Computed values

isolated system of one neutral bromine atom and one neutral thallium atom, lowest electronic state found, relative to the separate atoms / scalar-relativistic PBE0 (remark: not checked against measurements; lacks spin-orbit coupling, which matters here) / pair potential V(r) at r = 1.8 Å: 5.369 eV / pair potential V(r) at r = 2 Å: -0.173 eV / pair potential V(r) at r = 2.2 Å: -2.697 eV
isolated system of one neutral magnesium atom and one neutral lutetium atom, lowest electronic state found, relative to the separate atoms / scalar-relativistic Hartree-Fock (remark: not checked against measurements) / pair potential V(r) at r = 0.6 Å: 675.6 eV / pair potential V(r) at r = 0.7 Å: 391.4 eV / pair potential V(r) at r = 0.8 Å: 242.0 eV / pair potential V(r) at r = 0.9 Å: 158.7 eV / pair potential V(r) at r = 1 Å: 107.6 eV / pair potential V(r) at r = 1.1 Å: 73.93 eV
isolated system of one neutral strontium atom and one neutral mercury atom, lowest electronic state found, relative to the separate atoms / scalar-relativistic ωB97M-V (remark: not checked against measurements) / pair potential V(r) at r = 1.4 Å: 51.88 eV / pair potential V(r) at r = 1.5 Å: 36.16 eV / pair potential V(r) at r = 1.6 Å: 25.66 eV / pair potential V(r) at r = 1.8 Å: 13.63 eV / pair potential V(r) at r = 2 Å: 7.511 eV / pair potential V(r) at r = 2.2 Å: 4.330 eV
an isolated pair of neutral Si and Hg atoms, lowest electronic state found, relative to the separate atoms / scalar-relativistic MP2 (remark: not checked against measurements) / pair potential V(r) at r = 1.1 Å: 85.26 eV / pair potential V(r) at r = 1.2 Å: 54.73 eV / pair potential V(r) at r = 1.3 Å: 35.49 eV / pair potential V(r) at r = 1.4 Å: 23.08 eV / pair potential V(r) at r = 1.5 Å: 14.94 eV / pair potential V(r) at r = 1.6 Å: 9.536 eV
isolated system of one neutral hydrogen atom and one neutral copper atom, lowest electronic state found, relative to the separate atoms / scalar-relativistic LDA (remark: not checked against measurements) / pair potential V(r) at r = 0.05 Å: 5742.5 eV / pair potential V(r) at r = 0.07 Å: 3616.5 eV / pair potential V(r) at r = 0.1 Å: 2130.2 eV / pair potential V(r) at r = 0.125 Å: 1496.1 eV / pair potential V(r) at r = 0.15 Å: 1101.5 eV / pair potential V(r) at r = 0.2 Å: 644.6 eV
isolated system of one neutral titanium atom and one neutral hafnium atom, lowest electronic state found, relative to the separate atoms / scalar-relativistic PBE0 (remark: not checked against measurements) / pair potential V(r) at r = 0.3 Å: 8897.3 eV / pair potential V(r) at r = 0.35 Å: 5922.1 eV / pair potential V(r) at r = 0.4 Å: 4037.3 eV / pair potential V(r) at r = 0.45 Å: 2805.1 eV / pair potential V(r) at r = 0.5 Å: 1999.0 eV / pair potential V(r) at r = 0.6 Å: 1085.9 eV
isolated system of one neutral selenium atom and one neutral lead atom, lowest electronic state found, relative to the separate atoms / scalar-relativistic r2SCAN (remark: not checked against measurements; lacks spin-orbit coupling, which matters here) / pair potential V(r) at r = 1.1 Å: 152.0 eV / pair potential V(r) at r = 1.2 Å: 97.46 eV / pair potential V(r) at r = 1.3 Å: 62.90 eV / pair potential V(r) at r = 1.4 Å: 40.34 eV / pair potential V(r) at r = 1.5 Å: 25.28 eV / pair potential V(r) at r = 1.6 Å: 15.08 eV
isolated system of one neutral cobalt atom and one neutral hafnium atom, lowest electronic state found, relative to the separate atoms / scalar-relativistic LDA (remark: not checked against measurements; lacks spin-orbit coupling, which matters here) / pair potential V(r) at r = 1.6 Å: -2.621 eV / pair potential V(r) at r = 1.8 Å: -5.421 eV / pair potential V(r) at r = 2 Å: -5.717 eV
an isolated pair of neutral Ne atoms, lowest electronic state found, relative to the separate atoms / scalar-relativistic MP2 (remark: the same calculation in r2SCAN missed its lab check on noble gases' repulsion below 80 eV) / pair potential V(r) at r = 0.35 Å: 734.0 eV / pair potential V(r) at r = 0.4 Å: 515.6 eV / pair potential V(r) at r = 0.45 Å: 369.4 eV / pair potential V(r) at r = 0.5 Å: 270.0 eV / pair potential V(r) at r = 0.6 Å: 153.7 eV / pair potential V(r) at r = 0.7 Å: 96.09 eV
isolated system of one neutral germanium atom and one neutral rhenium atom, lowest electronic state found, relative to the separate atoms / scalar-relativistic ωB97M-V (remark: not checked against measurements; lacks spin-orbit coupling, which matters here) / pair potential V(r) at r = 1.6 Å: 10.70 eV / pair potential V(r) at r = 1.8 Å: 2.187 eV / pair potential V(r) at r = 2 Å: -1.092 eV / pair potential V(r) at r = 2.2 Å: -2.015 eV
isolated system of one neutral nitrogen atom and one neutral germanium atom, lowest electronic state found, relative to the separate atoms / scalar-relativistic LDA (remark: not checked against measurements) / pair potential V(r) at r = 0.4 Å: 883.4 eV / pair potential V(r) at r = 0.45 Å: 622.4 eV / pair potential V(r) at r = 0.5 Å: 448.2 eV / pair potential V(r) at r = 0.6 Å: 247.3 eV / pair potential V(r) at r = 0.7 Å: 145.3 eV / pair potential V(r) at r = 0.8 Å: 87.56 eV
isolated system of one neutral iron atom and one neutral iodine atom, lowest electronic state found, relative to the separate atoms / scalar-relativistic PBE0 (remark: not checked against measurements) / pair potential V(r) at r = 1.3 Å: 43.92 eV / pair potential V(r) at r = 1.4 Å: 27.82 eV / pair potential V(r) at r = 1.5 Å: 17.26 eV / pair potential V(r) at r = 1.6 Å: 10.26 eV / pair potential V(r) at r = 1.8 Å: 2.457 eV / pair potential V(r) at r = 2 Å: -0.930 eV
isolated system of one neutral hafnium atom and one neutral tungsten atom, lowest electronic state found, relative to the separate atoms / scalar-relativistic Hartree-Fock (remark: not checked against measurements; lacks spin-orbit coupling, which matters here) / pair potential V(r) at r = 1.1 Å: 159.5 eV / pair potential V(r) at r = 1.2 Å: 98.67 eV / pair potential V(r) at r = 1.3 Å: 61.65 eV / pair potential V(r) at r = 1.4 Å: 38.82 eV / pair potential V(r) at r = 1.5 Å: 24.64 eV / pair potential V(r) at r = 1.6 Å: 15.68 eV
isolated system of one neutral oxygen atom and one neutral strontium atom, lowest electronic state found, relative to the separate atoms / scalar-relativistic LDA (remark: not checked against measurements) / pair potential V(r) at r = 1 Å: 39.93 eV / pair potential V(r) at r = 1.1 Å: 21.80 eV / pair potential V(r) at r = 1.2 Å: 11.07 eV / pair potential V(r) at r = 1.3 Å: 4.463 eV / pair potential V(r) at r = 1.4 Å: 0.223 eV / pair potential V(r) at r = 1.5 Å: -2.534 eV
an isolated pair of neutral He and Sr atoms, lowest electronic state found, relative to the separate atoms / scalar-relativistic ωB97M-V (remark: not checked against measurements) / pair potential V(r) at r = 0.3 Å: 684.4 eV / pair potential V(r) at r = 0.35 Å: 496.3 eV / pair potential V(r) at r = 0.4 Å: 369.2 eV / pair potential V(r) at r = 0.45 Å: 277.5 eV / pair potential V(r) at r = 0.5 Å: 210.5 eV / pair potential V(r) at r = 0.6 Å: 125.2 eV
isolated system of one neutral helium atom and one neutral barium atom, lowest electronic state found, relative to the separate atoms / scalar-relativistic MP2 (remark: not checked against measurements) / pair potential V(r) at r = 0.35 Å: 673.9 eV / pair potential V(r) at r = 0.4 Å: 490.1 eV / pair potential V(r) at r = 0.45 Å: 368.5 eV / pair potential V(r) at r = 0.5 Å: 283.5 eV / pair potential V(r) at r = 0.6 Å: 173.5 eV / pair potential V(r) at r = 0.7 Å: 109.4 eV